DFT results

Calculations on interstitial O2 in amorphous Ga-Zn-O (Ga:Zn = 1:1) (at a site beside a void where it rests at charge 0 as a triplet O2 molecule, with O bonded to no metal, and O bonded to no metal, Fermi level at the conduction band minimum, against O2 gas) with HSE06 (relaxed in HSE06) (remark: a learned potential made the glass; not checked against measurements, and a related check on crystals missed; without dispersion; one site in one model; includes a lasting rearrangement of the glass) yield a formation energy (charge -2) of -1.03 eV. With r²SCAN+rVV10//rev-vdW-DF2, we obtain for OSiO/Mo(110) (remark: the same calculation in rev-vdW-DF2 missed its lab check) a formation energy (against H2O(g), SiH4(g) and H2(g)) of -3.31 eV. With HSE06 (relaxed in HSE06), we obtain for interstitial O2 in amorphous In-Ga-O (In:Ga = 1:1) (mean over sites beside voids, Fermi level at the conduction band minimum, against O2 gas) (remark: a learned potential made the glass; not checked against measurements, and a related check on crystals missed; without dispersion) a formation energy (charge 0) of 1.24 eV, a formation energy (charge -1) of 0.54 eV and a formation energy (charge -2) of 0.00 eV. Calculations on interstitial N2 in amorphous In-Ga-O (In:Ga = 2:1) (at a site beside a void where it rests at charge 0 as an N2 molecule, with N bonded to In at 2.58 Å, and N bonded to no metal, Fermi level at the conduction band minimum, against N2 gas) with DD-PBE0 (remark: a learned potential made the glass; not checked against measurements; without dispersion; one site in one model; includes a lasting rearrangement of the glass) yield a formation energy (charge 0) of 1.07 eV. Calculations on Zn_Hf point defect close to the interface of amorphous HfO2 on amorphous In3GaZn2O8 (5.8 Å into the amorphous HfO2 from interface 2, at a site bonded to 6 O, Fermi level at the VBM of amorphous In3GaZn2O8, against hcp Zn and hcp Hf) with HISS (remark: one site in one model; a hybrid's energy for a metal is a doubtful reference; not checked against measurements) yield a formation energy (charge 0) of 9.83 eV, a formation energy (charge -1) of 11.67 eV and a formation energy (charge -2) of 13.35 eV. Calculations on Me-amd adsorbed on Al/Ni-terminated NiAl(110) precovered with 5.3 Al(CH3) per nm² (0.94 nm² cell, Me-amd: N,N'-dimethylacetamidinate) with r²SCAN+rVV10//rev-vdW-DF2 (remark: the same calculation in rev-vdW-DF2 missed its lab check on clean surfaces; an adsorbed state may be short-lived) yield a formation energy (against CH4(g), NH3(g) and H2(g)) of 4.66 eV and a change in adsorption energy from the clean surface (positive if weaker) of 0.95 eV. With DFT-r2SCAN, we obtain for H_i point defect near the interface of a-Hf0.5Zr0.5O2 on a-SiO2 (1.3 Å into the amorphous SiO2 from interface 1, bonded to 1 O at charge +1, bonded to 1 Si at charge -1, Fermi level at the VBM of amorphous Hf0.5Zr0.5O2, against H2 molecules) (remark: one site in one model; its depth differs with its charge; not checked against measurements) a formation energy (charge -1) of 3.46 eV. With DFT-HSE06, we obtain for the N_O defect in a-Ga-Zn-O (Ga/Zn = 1/5) (at an O site originally bonded to Ga at 1.82 Å, Zn at 1.94 Å, Zn at 2.07 Å, Zn at 2.11 Å, Fermi level at the conduction band minimum, against ½N2 and ½O2) (remark: a learned potential made the glass; not checked against measurements, and a related check on crystals missed; one site in one model; includes a lasting rearrangement of the glass) a formation energy (charge +1) of 5.50 eV and a formation energy (charge -1) of 3.67 eV. Calculations on Ru(dmbd)(CO)2 adsorbed on Ru(0001) (dmbd: 2,3-dimethylbutadiene) with optB88-vdW//rev-vdW-DF2 (remark: the same calculation in rev-vdW-DF2 missed its lab check) yield a formation energy (against Ru(s), CH4(g), H2O(g) and H2(g)) of 6.18 eV. Calculations on IrF adsorbed on Si-terminated IrSi(011) (axes b < a < c) with RPBE//rev-vdW-DF2 (remark: the same calculation in rev-vdW-DF2 missed its lab check) yield a formation energy (against Ir(s), HF(g) and H2(g)) of 0.65 eV. Calculations on the SiBr3 adsorbate on the Si termination of TiSi(210) (axis convention b < c < a) with RPBE//rev-vdW-DF2 (remark: the same calculation in rev-vdW-DF2 missed its lab check; some starts fell apart, so it may be short-lived) yield a formation energy (against HBr(g), SiH4(g) and H2(g)) of -2.81 eV. With RPBE//rev-vdW-DF2, we obtain for PF2 adsorbed on Ni/Si-terminated NiSi(010) (axes b < a < c) (remark: the same calculation in rev-vdW-DF2 missed its lab check) a formation energy (against HF(g), PH3(g) and H2(g)) of -1.16 eV. With PBEsol on r²SCAN geometries, we obtain for a neutral V vacancy in VN (P-6m2) (rich limits set by the pure elements or spontaneous vacancies, ignoring other compounds) (remark: not checked against measurements) a formation energy (V-rich) of 4.79 eV and a formation energy (N-rich) of 2.03 eV. With HISS, we obtain for oxygen interstitial (O_i) in amorphous InGaZnO4 (at a site where it rests at charge 0 as a peroxide ion, with O bonded to In at 2.22 Å, and O bonded to Ga at 1.92 Å, Ga at 2.08 Å, In at 2.39 Å, Fermi level at the conduction band minimum, against ½O2) (remark: a learned potential made the glass; not checked against measurements, and a related check on crystals missed; one site in one model) a formation energy (charge 0) of 1.28 eV. With r²SCAN+rVV10//rev-vdW-DF2, we obtain for Ti(CH3CH(CH3)O)4(NH2) adsorbed on N/Ti-terminated TiN(100) (remark: the same calculation in rev-vdW-DF2 missed its lab check) a formation energy (against Ti(s), CH4(g), H2O(g), NH3(g) and H2(g)) of -0.43 eV. Calculations on SiH3SiHSiH3/CoSi(100) with mixed Co/Si termination with r²SCAN+rVV10//rev-vdW-DF2 (remark: the same calculation in rev-vdW-DF2 missed its lab check; the slab's lower magnetic state isn't used) yield a formation energy (against SiH4(g) and H2(g)) of -3.95 eV. Calculations on amorphous indium gallium zinc oxide (In:Ga:Zn = 2:2:1 in atomic ratio) with interstitial chlorine (at a site where it rests at charge -1 as a chloride ion, with Cl bonded to In at 2.42 Å, In at 2.58 Å, Zn at 2.62 Å, In at 2.64 Å, Fermi level at the conduction band minimum, against ½Cl2) with HISS (remark: a learned potential made the glass; not checked against measurements; one site in one model) yield a formation energy (charge -1) of -0.23 eV. Calculations on H_i in the interfacial region of Si4O5N2 on Si(001) (0.1 Å into the Si from interface 1, bonded to 1 N at charge +1, bonded to 1 Si at charge -1, Fermi level at the VBM of Si, against H2 molecules) with DFT-HSE06 (remark: one site in one model; not checked against measurements) yield a formation energy (charge +1) of -0.26 eV, a formation energy (charge 0) of 1.14 eV and a formation energy (charge -1) of 1.95 eV. Calculations on O* on Ir(111) with 13.6 pre-adsorbed F* per nm² (1.03 nm² cell) with optB88-vdW//rev-vdW-DF2 (remark: the same calculation in rev-vdW-DF2 missed its lab check on clean surfaces) yield a formation energy (against H2O(g) and H2(g)) of 1.35 eV and a change in adsorption energy from the clean surface (positive if weaker) of 0.95 eV. With HISS, we obtain for interstitial H near the interface of amorphous HfO2 on monolayer MoS2 (5.9 Å into the amorphous HfO2 from interface 2, bonded to 1 O at charge +1, bonded to 2 Hf at charge -1, Fermi level at the VBM of monolayer MoS2, against H2 molecules) (remark: one site in one model; not checked against measurements) a formation energy (charge -1) of 4.09 eV. With DFT-r2SCAN, we obtain for interstitial O in amorphous In-Ga-Zn oxide (In:Ga:Zn = 2:3:1) (at a site where it rests at charge 0 as a peroxide ion, with O bonded to In at 2.12 Å, In at 2.19 Å, and O bonded to Ga at 2.00 Å, Ga at 2.03 Å, Fermi level at the conduction band minimum, against ½O2) (remark: a learned potential made the glass; not checked against measurements, and a related check on crystals missed; one site in one model) a formation energy (charge 0) of 0.93 eV and a formation energy (charge -2) of -1.01 eV. Calculations on CNH on the γ-TiAl(110) surface terminated by Al with RPBE//rev-vdW-DF2 (remark: the same calculation in rev-vdW-DF2 missed its lab check) yield a formation energy (against CH4(g), NH3(g) and H2(g)) of 1.95 eV. With DD-PBE0, we obtain for molecular N2 trapped interstitially in an amorphous In/Ga/Zn oxide, In:Ga:Zn = 3:1:1 (at a site beside a void where it rests at charge 0 as an N2 molecule, with N bonded to no metal, and N bonded to no metal, Fermi level at the conduction band minimum, against N2 gas) (remark: a learned potential made the glass; not checked against measurements; without dispersion; one site in one model) a formation energy (charge 0) of 1.07 eV. With optB88-vdW//rev-vdW-DF2, we obtain for CH3NCH adsorbed on Si-terminated C49-TiSi2(021) (axes a < c < b) (remark: the same calculation in rev-vdW-DF2 missed its lab check) a formation energy (against CH4(g), NH3(g) and H2(g)) of 1.64 eV. With rev-vdW-DF2, we obtain for WHCp adsorbed on W(110) (remark: this method missed its lab check) a formation energy (against W(s), CH4(g) and H2(g)) of 3.92 eV. Calculations on TaCp(CO) adsorbed on N-terminated ε-TaN(10-11) with rev-vdW-DF2 (remark: this method missed its lab check) yield a formation energy (against Ta(s), CH4(g), H2O(g) and H2(g)) of 3.64 eV. Calculations on SiH adsorbed on Si-terminated ZrSi2(021) (axes c < a < b) with optB88-vdW//rev-vdW-DF2 (remark: the same calculation in rev-vdW-DF2 missed its lab check) yield a formation energy (against SiH4(g) and H2(g)) of -0.65 eV. Calculations on CH3NCH/HfN(100) with mixed Hf/N termination with RPBE//rev-vdW-DF2 (remark: the same calculation in rev-vdW-DF2 missed its lab check; the program warned about an electronic state) yield a formation energy (against CH4(g), NH3(g) and H2(g)) of 2.48 eV. With optB88-vdW//rev-vdW-DF2, we obtain for Al(CH3)Cl adsorbed on Rh(211) (remark: the same calculation in rev-vdW-DF2 missed its lab check; some starts fell apart, so it may be short-lived) a formation energy (against Al(s), CH4(g), HCl(g) and H2(g)) of -3.18 eV. With HSE06 (relaxed in HSE06), we obtain for a single water molecule incorporated molecularly or as two hydroxyl groups in amorphous indium gallium zinc oxide (In:Ga:Zn = 4:2:3) (at a site beside a void where it rests at charge 0 as two hydroxyls, with O bonded to In at 2.19 Å, In at 2.19 Å, Ga at 2.29 Å, and O bonded to In at 2.13 Å, In at 2.16 Å, Fermi level at the conduction band minimum, against water vapour) (remark: a learned potential made the glass; not checked against measurements, and a related check on crystals missed; without dispersion; one site in one model) a formation energy (charge 0) of -0.46 eV. Calculations on self-trapped holes (a peroxide at charge +2) in amorphous In-Ga-Zn oxide (In:Ga:Zn = 1:1:2) (on atoms within a few Å of an O site at the top of the valence band, originally bonded to Zn at 1.83 Å, Zn at 1.91 Å, Zn at 1.92 Å, Fermi level at the conduction band minimum, against the perfect film) with DFT-HSE06 (remark: a learned potential made the glass; not checked against measurements, and a related check on crystals missed; a single hole may be bound too weakly; one site in one model) yield a formation energy (charge +1) of 1.84 eV. With HISS, we obtain for a missing silicon atom near the interface of pseudomorphic Si0.5Ge0.5 on Si(001) (0.7 Å into the Si from interface 1, at a site bonded to 1 Ge + 3 Si, Fermi level at the VBM of Si0.5Ge0.5, against Si) (remark: one site in one model; not checked against measurements) a formation energy (charge +2) of 4.90 eV and a formation energy (charge +1) of 4.54 eV.